DFT-r2SCAN predicts that Cd3HgS3Te (space group Pmm2, #25) has an a-axis length of 4.304 Å, a cell parameter along the b axis of 4.309 Å and a lattice constant c of 11.97 Å. DFT-PBEsol gives a substitutional europium impurity at the thulium site in TmH3 (space group P63/mmc, #194) (1 in 6) an a-axis length of 3.592 Å, a lattice constant c of 6.460 Å, an avg. dopant–NN distance (11 neighbors) of 2.269 Å and a ΔV_atom/V_atom of 2.632 %.